Calculated properties

Compound & Space group & Functional & Hole conductivity effective mass (directional harmonic mean) [m_0] \\
\hline
Ga4P3Bi & I-42m & GLLB-SC & 0.149 \\